First-principles data

[PBEsol] Al6Rh4CoPt (Amm2): mean nearest-neighbour (NN) distance of rhodium for a coordination number of 8 = 2.574 Å